{"formula": "non-crystalline In–Ga–Zn oxide with [In]:[Ga]:[Zn] = 2:1:3", "case": "Zn atom (bonded to 4 O; to 5 O without the defect; 2.53 Å from the defect) at an O vacancy holding one H (charge -1; as H on metal; the missing O was bonded to 2 In, 1 Ga and 1 Zn; nearest metals In at 2.0 Å, In at 2.2 Å, Zn at 2.5 Å, Ga at 3.0 Å and Zn at 3.1 Å)", "xc": "r2SCAN", "remark": "such values missed their lab check; a learned potential made the glass; metals trap two of the electrons, and in HSE06 such forms are almost never as stable as charge +1", "quadrupole coupling C_Q of ⁶⁷Zn [MHz]": -33.9, "field-gradient asymmetry η": 0.45}
{"formula": "a-In-Zn-O (cation ratio In:Zn = 1:5)", "case": "Zn atom (neighbours O at 1.93, 2.00 and 2.07 Å; H at 1.62 Å; nearest metal Zn at 2.57 Å; 1.62 Å from the defect) at an O vacancy holding one H (charge +1; as H on metal; the missing O was bonded to 4 Zn; nearest metals Zn at 1.9 Å, Zn at 2.0 Å, Zn at 2.1 Å, Zn at 3.1 Å and Zn at 3.1 Å)", "xc": "HSE06 on r2SCAN geometries", "remark": "such values missed their lab check; a learned potential made the glass", "quadrupole coupling C_Q of ⁶⁷Zn [MHz]": 19.0, "field-gradient asymmetry η": 0.32}
{"formula": "a-Ga-Zn-O (cation ratio Ga:Zn = 1:1)", "case": "Zn atom (bonded to 4 O; 3.99 Å from the defect) at an O vacancy (charge 0; the missing O was bonded to 2 Ga and 1 Zn; nearest metals Ga at 1.6 Å, Zn at 1.7 Å, Ga at 2.8 Å, Zn at 3.0 Å and Ga at 3.2 Å)", "xc": "LAK on r2SCAN geometries", "remark": "such values missed their lab check; a learned potential made the glass", "quadrupole coupling C_Q of ⁶⁷Zn [MHz]": 36.3}
{"formula": "amorphous Ga-Zn oxide (Ga:Zn = 1:5)", "case": "Zn atom (bonded to 4 O; 2.58 Å from the defect) at interstitial H (charge +1; as a hydroxyl; nearest metals Zn at 2.4 Å, Zn at 2.5 Å, Zn at 2.6 Å, Zn at 2.6 Å and Ga at 2.8 Å)", "xc": "r2SCAN", "remark": "such values missed their lab check; a learned potential made the glass", "quadrupole coupling C_Q of ⁶⁷Zn [MHz]": -17.1, "field-gradient asymmetry η": 0.84}
{"formula": "a-Ga-Zn-O (cation ratio Ga:Zn = 1:2)", "case": "Zn atom (bonded to 4 O at 1.88 to 2.14 Å), defect-free, quenched sample 6", "xc": "r2SCAN with semicore states", "remark": "such values missed their lab check; a learned potential made the glass", "quadrupole coupling C_Q of ⁶⁷Zn [MHz]": 27.6}
{"formula": "non-crystalline In–Ga–Zn oxide with [In]:[Ga]:[Zn] = 1:1:4", "case": "Zn atom (bonded to 4 O; 3.57 Å from the defect) at an O vacancy holding one H (charge +1; as H on metal; the missing O was bonded to 1 In and 2 Zn; nearest metals Zn at 1.7 Å, Zn at 1.7 Å, Zn at 2.8 Å, In at 3.0 Å and In at 3.3 Å)", "xc": "LAK on r2SCAN geometries", "remark": "such values missed their lab check; a learned potential made the glass; includes a lasting rearrangement of the glass", "quadrupole coupling C_Q of ⁶⁷Zn [MHz]": 26.3}
{"formula": "a-In-Zn-O (cation ratio In:Zn = 1:2)", "case": "Zn atom (bonded to 4 O; 2.98 Å from the defect) at an O vacancy with two H 4.3 Å away (charge 0; as two H on metals; the missing O was bonded to 4 In; the metals nearest to the vacant site are In at 2.2 Å, In at 2.7 Å, In at 2.7 Å, In at 2.9 Å and Zn at 3.0 Å)", "xc": "HSE06 on r2SCAN geometries", "remark": "such values missed their lab check; a learned potential made the glass; includes a lasting rearrangement of the glass", "quadrupole coupling C_Q of ⁶⁷Zn [MHz]": 18.9}
{"formula": "a-In-Zn-O (cation ratio In:Zn = 1:3)", "case": "Zn atom (bonded to 4 O; 3.79 Å from the defect) at an O vacancy (charge +2; the missing O was bonded to 4 Zn; nearest metals Zn at 2.2 Å, Zn at 2.4 Å, Zn at 2.5 Å, Zn at 2.8 Å and Zn at 3.5 Å)", "xc": "LAK on r2SCAN geometries", "remark": "such values missed their lab check; a learned potential made the glass", "quadrupole coupling C_Q of ⁶⁷Zn [MHz]": 24.6}
{"formula": "non-crystalline In–Ga–Zn oxide with [In]:[Ga]:[Zn] = 5:1:6", "case": "Zn atom (bonded to 4 O at 1.93 to 1.99 Å), defect-free, quenched sample 7", "xc": "LAK on r2SCAN geometries", "remark": "such values missed their lab check; a learned potential made the glass", "quadrupole coupling C_Q of ⁶⁷Zn [MHz]": -19.8}
{"formula": "non-crystalline In–Ga–Zn oxide with [In]:[Ga]:[Zn] = 1:3:6", "case": "Zn atom (bonded to 3 O and 1 H; to 4 O without the defect; 1.65 Å from the defect) at an O vacancy with one H 2.9 Å away (charge -1; as H on metal; the missing O was bonded to 1 Ga and 2 Zn; the metals nearest to the vacant site are Ga at 1.5 Å, Zn at 1.7 Å, Zn at 1.8 Å, Zn at 2.7 Å and Ga at 3.3 Å)", "xc": "HSE06 on r2SCAN geometries", "remark": "such values missed their lab check; a learned potential made the glass; metals trap two of the electrons, and in HSE06 such forms are almost never as stable as charge +1", "quadrupole coupling C_Q of ⁶⁷Zn [MHz]": 19.2}
{"formula": "non-crystalline In–Ga–Zn oxide with [In]:[Ga]:[Zn] = 5:1:3", "case": "Zn atom (neighbours O at 2.01, 2.03, 2.05, 2.08, 2.39 and 2.40 Å; nearest metal In at 3.11 Å; 3.78 Å from the defect) at an O vacancy (charge +2; the missing O was bonded to 2 In and 2 Zn; nearest metals Zn at 1.8 Å, Zn at 2.0 Å, In at 2.4 Å, In at 2.4 Å and Ga at 3.1 Å)", "xc": "LAK on r2SCAN geometries", "remark": "such values missed their lab check; a learned potential made the glass; includes a lasting rearrangement of the glass", "quadrupole coupling C_Q of ⁶⁷Zn [MHz]": 22.6, "field-gradient asymmetry η": 0.70}